compound & space group & functional & result \\
\hline
Na3Pt2H9 & P-3m1 & r2SCAN & ρ 5.55 g cm⁻³; signed distance to the hull of all other phases (positive above) 124 meV atom⁻¹; crystal binding energy relative to isolated atoms 2.84 eV atom⁻¹; electronic density of states at the Fermi level N(E$_{F}$) 0.18 per eV per atom \\
CsBr2F & Pmc21 & r2SCAN & ρ 4.07 g cm⁻³; signed distance to the hull of all other phases (positive above) 9 meV atom⁻¹; crystal binding energy relative to isolated atoms 2.54 eV atom⁻¹ \\